β-Si3N4 (P63/m), C on Si's site next to a vacancy of N, charge 0, spin 1/2, on the N site with 3 Si at a mean 1.73 Å, about Cs symmetry, nucleus: Si with 4 N at 1.72 to 1.76 Å, 2.83 Å from the atom with the most spin, mean of 2 alike by DD-PBE0 on HSE06 geometries → integrated spin magnetization in the atom's Voronoi volume 0.017 electrons
zinc-blende SiGe (F-43m), vacancy of Ge next to a vacancy of Si, an ordered alloy, charge -1, spin 1/2, about C1 symmetry, nucleus: Si with 4 Ge at 2.39 to 2.43 Å, 5.88 Å from the atom with the most spin by HSE06 (remark: the ground state is unsure; sensitive to the k-mesh) → integrated spin magnetization in the atom's Voronoi volume 0.052 electrons, local s-channel spin population (PAW-sphere projection) 0.003 electrons, spin-up minus spin-down p occupation in the atom's PAW sphere 0.018 electrons, d-orbital spin population in the atom's PAW sphere 0.001 electrons
α-aluminum(III) oxide, vacancy on the O sublattice adjacent to a substitutional Ge impurity at the Al site, charge 0, spin 1/2, about C1 symmetry, nucleus: Al with 5 O at 1.85 to 1.97 Å, 2.91 Å from the atom with the most spin by r²SCAN on HSE06 geometries → integrated spin magnetization in the atom's Voronoi volume 0.209 electrons
tetragonal strontium titanium trioxide, substitutional Cu impurity at the Ti site, charge -1, spin 1, about C1 symmetry, nucleus: Ti with 6 O at 1.91 to 2.01 Å, 3.9 Å from the atom with the most spin, mean of 3 alike by PBEsol on HSE06 geometries (remark: some of the distortion may be the host's own) → integrated spin magnetization in the atom's Voronoi volume 0.016 electrons
low quartz (silicon(IV) oxide), substitutional Sn impurity at the Si site, charge -1, spin 1/2, about C1 symmetry, nucleus: Si with 4 O at 1.57 to 1.63 Å, 3.37 Å from the atom with the most spin by r²SCAN on HSE06 geometries (remark: a lower, rearranged state exists) → integrated spin magnetization in the atom's Voronoi volume 0.003 electrons
rutile tin(IV) oxide, substitutional C impurity at the O site, charge -1, spin 1/2, about C2v symmetry, nucleus: Sn with 5 O at 2.06 to 2.12 Å and 1 C at 2.08 Å, 2.08 Å from the atom with the most spin, mean of 3 alike by HSE06 → integrated spin magnetization in the atom's Voronoi volume 0.002 electrons, local s-channel spin population (PAW-sphere projection) -0.013 electrons, spin-up minus spin-down p occupation in the atom's PAW sphere -0.004 electrons, d-orbital spin population in the atom's PAW sphere 0.009 electrons, f-projected spin magnetization within the atom's PAW sphere 0.006 electrons
monoclinic hafnium(IV) oxide, H interstitial adjacent to a H interstitial, charge +1, spin 1/2, about C1 symmetry, nucleus: Hf with 7 O at 2.10 to 2.23 Å and 1 H at 2.37 Å, with the most spin by DD-PBE0 on HSE06 geometries (remark: this charge is never the stable one) → integrated spin magnetization in the atom's Voronoi volume 0.296 electrons
diamond cubic elemental silicon (Fd-3m, no. 227), O interstitial adjacent to Pt on a lattice site, charge +1, spin 1/2, about Cs symmetry, nucleus: Si with 1 Pt at 2.33 Å and 3 Si at 2.35 to 2.37 Å, 2.33 Å from the atom with the most spin by HSE06 (remark: probably depends on the cell's size) → integrated spin magnetization in the atom's Voronoi volume 0.119 electrons, local s-channel spin population (PAW-sphere projection) 0.003 electrons, spin-up minus spin-down p occupation in the atom's PAW sphere 0.046 electrons, d-orbital spin population in the atom's PAW sphere 0.002 electrons
4H-carborundum, interstitial C, 4H polytype, charge +1, spin 1/2, about C1 symmetry, nucleus: Si with 4 C at 1.83 to 1.87 Å, 1.83 Å from the atom with the most spin by DD-PBE0 on HSE06 geometries → integrated spin magnetization in the atom's Voronoi volume 0.019 electrons
HfSiO4 (I41/amd), vacancy of Si, charge -2, spin 1, about C2 symmetry, nucleus: Si with 4 O at 1.62 to 1.63 Å, 3.73 Å from the atom with the most spin, mean of 2 alike by r²SCAN on HSE06 geometries (remark: this charge is never the stable one) → integrated spin magnetization in the atom's Voronoi volume 0.010 electrons
magnesium monoxide (Fm-3m, no. 225), substitutional C impurity at the O site, charge 0, spin 1, about D3d symmetry, nucleus: C with 6 Mg at 2.18 Å, part of the defect and with the most spin by r²SCAN on HSE06 geometries → integrated spin magnetization in the atom's Voronoi volume 1.442 electrons
Si2N2O (Cmc21), O on N's site next to a vacancy of N, charge -1, spin 1/2, about C1 symmetry, nucleus: Si with 1 O at 1.65 Å, 2 N at 1.75 to 1.77 Å and 1 Si at 2.25 Å, 2.25 Å from the atom with the most spin by PBEsol on HSE06 geometries → integrated spin magnetization in the atom's Voronoi volume 0.075 electrons